{"formula": "La2B3Cl", "sg": "P-6m2, no. 187", "case": "r2SCAN lattice parameters and atomic positions", "xc": "r²SCAN + Boltzmann transport with a constant mean free path", "remark": "not checked against measurements", "transverse orbital magnetoresistance Δρ/ρ (averaged over three axes, with field times mean free path at 100 T nm) [%]": 3.0, "transverse orbital magnetoresistance Δρ/ρ (averaged over three axes, with field times mean free path at 1000 T nm) [%]": 83, "longitudinal orbital magnetoresistance Δρ/ρ (averaged over three axes, with field times mean free path at 100 T nm) [%]": 1.4, "longitudinal orbital magnetoresistance Δρ/ρ (averaged over three axes, with field times mean free path at 1000 T nm) [%]": 25}
{"formula": "LaIrP", "sg": "I41md", "case": "r2SCAN structure", "xc": "r²SCAN + Boltzmann transport with a constant mean free path", "remark": "not checked against measurements", "transverse orbital magnetoresistance Δρ/ρ (averaged over three axes, with field times mean free path at 100 T nm) [%]": 2.0, "transverse orbital magnetoresistance Δρ/ρ (averaged over three axes, with field times mean free path at 1000 T nm) [%]": 48, "longitudinal orbital magnetoresistance Δρ/ρ (averaged over three axes, with field times mean free path at 100 T nm) [%]": 0.55, "longitudinal orbital magnetoresistance Δρ/ρ (averaged over three axes, with field times mean free path at 1000 T nm) [%]": 11}
{"formula": "CaPtSi", "sg": "Pnma, no. 62", "case": "r2SCAN-optimized geometry with lattice parameters b < a < c", "xc": "r²SCAN + Boltzmann transport with a constant mean free path", "remark": "not checked against measurements", "transverse orbital magnetoresistance Δρ/ρ (averaged over three axes, with field times mean free path at 100 T nm) [%]": 1.7, "transverse orbital magnetoresistance Δρ/ρ (averaged over three axes, with field times mean free path at 1000 T nm) [%]": 38, "longitudinal orbital magnetoresistance Δρ/ρ (averaged over three axes, with field times mean free path at 100 T nm) [%]": 0.78, "longitudinal orbital magnetoresistance Δρ/ρ (averaged over three axes, with field times mean free path at 1000 T nm) [%]": 18}
{"formula": "L21 ScAu2In", "case": "r2SCAN lattice parameters and atomic positions", "xc": "HSE06 + Boltzmann transport with a constant mean free path", "remark": "not checked against measurements", "transverse orbital magnetoresistance Δρ/ρ (averaged over three axes, with field times mean free path at 100 T nm) [%]": 1.4, "transverse orbital magnetoresistance Δρ/ρ (averaged over three axes, with field times mean free path at 1000 T nm) [%]": 43, "longitudinal orbital magnetoresistance Δρ/ρ (averaged over three axes, with field times mean free path at 100 T nm) [%]": 0.97, "longitudinal orbital magnetoresistance Δρ/ρ (averaged over three axes, with field times mean free path at 1000 T nm) [%]": 14}
{"formula": "LaNiIn", "sg": "P-62m, no. 189", "case": "r2SCAN lattice parameters and atomic positions", "xc": "r²SCAN + SOC + Boltzmann transport with a constant mean free path", "remark": "not checked against measurements", "transverse orbital magnetoresistance Δρ/ρ (averaged over three axes, with field times mean free path at 100 T nm) [%]": 2.3, "transverse orbital magnetoresistance Δρ/ρ (averaged over three axes, with field times mean free path at 1000 T nm) [%]": 64, "longitudinal orbital magnetoresistance Δρ/ρ (averaged over three axes, with field times mean free path at 100 T nm) [%]": 1.2, "longitudinal orbital magnetoresistance Δρ/ρ (averaged over three axes, with field times mean free path at 1000 T nm) [%]": 25}
{"formula": "A15 Mo3Os", "sg": "Pm-3n", "case": "r2SCAN structure", "xc": "HSE06 + Boltzmann transport with a constant mean free path", "remark": "not checked against measurements", "transverse orbital magnetoresistance Δρ/ρ (averaged over three axes, with field times mean free path at 100 T nm) [%]": 4.5, "transverse orbital magnetoresistance Δρ/ρ (averaged over three axes, with field times mean free path at 1000 T nm) [%]": 86, "longitudinal orbital magnetoresistance Δρ/ρ (averaged over three axes, with field times mean free path at 100 T nm) [%]": 1.6, "longitudinal orbital magnetoresistance Δρ/ρ (averaged over three axes, with field times mean free path at 1000 T nm) [%]": 22}
{"formula": "SrAu3Ge", "sg": "P4/nmm", "case": "r2SCAN structure", "xc": "HSE06 + Boltzmann transport with a constant mean free path", "remark": "not checked against measurements", "transverse orbital magnetoresistance Δρ/ρ (averaged over three axes, with field times mean free path at 100 T nm) [%]": 2.1, "transverse orbital magnetoresistance Δρ/ρ (averaged over three axes, with field times mean free path at 1000 T nm) [%]": 51, "longitudinal orbital magnetoresistance Δρ/ρ (averaged over three axes, with field times mean free path at 100 T nm) [%]": 0.99, "longitudinal orbital magnetoresistance Δρ/ρ (averaged over three axes, with field times mean free path at 1000 T nm) [%]": 22}
{"formula": "YCuAl", "sg": "P-62m, no. 189", "case": "r2SCAN lattice parameters and atomic positions", "xc": "r²SCAN + Boltzmann transport with a constant mean free path", "remark": "not checked against measurements", "transverse orbital magnetoresistance Δρ/ρ (averaged over three axes, with field times mean free path at 100 T nm) [%]": 2.7, "transverse orbital magnetoresistance Δρ/ρ (averaged over three axes, with field times mean free path at 1000 T nm) [%]": 51, "longitudinal orbital magnetoresistance Δρ/ρ (averaged over three axes, with field times mean free path at 100 T nm) [%]": 1.2, "longitudinal orbital magnetoresistance Δρ/ρ (averaged over three axes, with field times mean free path at 1000 T nm) [%]": 20}
{"formula": "SrHg2In2", "sg": "I4/mmm, no. 139", "case": "r2SCAN lattice parameters and atomic positions", "xc": "LAK + Boltzmann transport with a constant mean free path", "remark": "not checked against measurements", "transverse orbital magnetoresistance Δρ/ρ (averaged over three axes, with field times mean free path at 100 T nm) [%]": 2.2, "transverse orbital magnetoresistance Δρ/ρ (averaged over three axes, with field times mean free path at 1000 T nm) [%]": 55, "longitudinal orbital magnetoresistance Δρ/ρ (averaged over three axes, with field times mean free path at 100 T nm) [%]": 0.74, "longitudinal orbital magnetoresistance Δρ/ρ (averaged over three axes, with field times mean free path at 1000 T nm) [%]": 13}
{"formula": "ScCd7", "sg": "Cmcm, no. 63", "case": "r2SCAN-relaxed structure, a < c < b", "xc": "r²SCAN + Boltzmann transport with a constant mean free path", "remark": "not checked against measurements", "transverse orbital magnetoresistance Δρ/ρ (averaged over three axes, with field times mean free path at 100 T nm) [%]": 4.3, "transverse orbital magnetoresistance Δρ/ρ (averaged over three axes, with field times mean free path at 1000 T nm) [%]": 84, "longitudinal orbital magnetoresistance Δρ/ρ (averaged over three axes, with field times mean free path at 100 T nm) [%]": 2.3, "longitudinal orbital magnetoresistance Δρ/ρ (averaged over three axes, with field times mean free path at 1000 T nm) [%]": 35}
{"formula": "AgSbTe2", "sg": "P4/mmm", "case": "r2SCAN structure", "xc": "r²SCAN + Boltzmann transport with a constant mean free path", "remark": "not checked against measurements; without dispersion, so weakly bound layers or chains may lie too far apart; the lattice has imaginary phonons at 295 K in one or more functionals", "transverse orbital magnetoresistance Δρ/ρ (averaged over three axes, with field times mean free path at 100 T nm) [%]": 6.3, "transverse orbital magnetoresistance Δρ/ρ (averaged over three axes, with field times mean free path at 1000 T nm) [%]": 190, "longitudinal orbital magnetoresistance Δρ/ρ (averaged over three axes, with field times mean free path at 100 T nm) [%]": 2.4, "longitudinal orbital magnetoresistance Δρ/ρ (averaged over three axes, with field times mean free path at 1000 T nm) [%]": 43}
{"formula": "LaPd3S4", "sg": "Pm-3n, no. 223", "case": "r2SCAN lattice parameters and atomic positions", "xc": "LAK + Boltzmann transport with a constant mean free path", "remark": "not checked against measurements", "transverse orbital magnetoresistance Δρ/ρ (averaged over three axes, with field times mean free path at 100 T nm) [%]": 3.1, "transverse orbital magnetoresistance Δρ/ρ (averaged over three axes, with field times mean free path at 1000 T nm) [%]": 71, "longitudinal orbital magnetoresistance Δρ/ρ (averaged over three axes, with field times mean free path at 100 T nm) [%]": 1.7, "longitudinal orbital magnetoresistance Δρ/ρ (averaged over three axes, with field times mean free path at 1000 T nm) [%]": 17}
{"formula": "PdH", "sg": "Fm-3m", "case": "r2SCAN structure", "xc": "r²SCAN + SOC + Boltzmann transport with a constant mean free path", "remark": "not checked against measurements; the lattice has imaginary phonons at 295 K in one or more functionals", "transverse orbital magnetoresistance Δρ/ρ (averaged over three axes, with field times mean free path at 100 T nm) [%]": 0.036, "transverse orbital magnetoresistance Δρ/ρ (averaged over three axes, with field times mean free path at 1000 T nm) [%]": 2.9, "longitudinal orbital magnetoresistance Δρ/ρ (averaged over three axes, with field times mean free path at 100 T nm) [%]": 0.091, "longitudinal orbital magnetoresistance Δρ/ρ (averaged over three axes, with field times mean free path at 1000 T nm) [%]": 8.1}
{"formula": "B1 HfC", "case": "r2SCAN lattice parameters and atomic positions", "xc": "HSE06 + Boltzmann transport with a constant mean free path", "remark": "not checked against measurements", "transverse orbital magnetoresistance Δρ/ρ (averaged over three axes, with field times mean free path at 100 T nm) [%]": 1.2, "transverse orbital magnetoresistance Δρ/ρ (averaged over three axes, with field times mean free path at 1000 T nm) [%]": 56, "longitudinal orbital magnetoresistance Δρ/ρ (averaged over three axes, with field times mean free path at 100 T nm) [%]": 0.088, "longitudinal orbital magnetoresistance Δρ/ρ (averaged over three axes, with field times mean free path at 1000 T nm) [%]": 1.7}
{"formula": "HfAu3", "sg": "Pmmn, no. 59", "case": "r2SCAN-relaxed structure, a < c < b", "xc": "r²SCAN + Boltzmann transport with a constant mean free path", "remark": "not checked against measurements", "transverse orbital magnetoresistance Δρ/ρ (averaged over three axes, with field times mean free path at 100 T nm) [%]": 1.8, "transverse orbital magnetoresistance Δρ/ρ (averaged over three axes, with field times mean free path at 1000 T nm) [%]": 38, "longitudinal orbital magnetoresistance Δρ/ρ (averaged over three axes, with field times mean free path at 100 T nm) [%]": 0.87, "longitudinal orbital magnetoresistance Δρ/ρ (averaged over three axes, with field times mean free path at 1000 T nm) [%]": 14}
{"formula": "Ba3Al2Ge2", "sg": "Immm, no. 71", "case": "r2SCAN-relaxed structure, a < b < c", "xc": "LAK + Boltzmann transport with a constant mean free path", "remark": "not checked against measurements", "transverse orbital magnetoresistance Δρ/ρ (averaged over three axes, with field times mean free path at 100 T nm) [%]": 0.94, "transverse orbital magnetoresistance Δρ/ρ (averaged over three axes, with field times mean free path at 1000 T nm) [%]": 42, "longitudinal orbital magnetoresistance Δρ/ρ (averaged over three axes, with field times mean free path at 100 T nm) [%]": 0.27, "longitudinal orbital magnetoresistance Δρ/ρ (averaged over three axes, with field times mean free path at 1000 T nm) [%]": 4.9}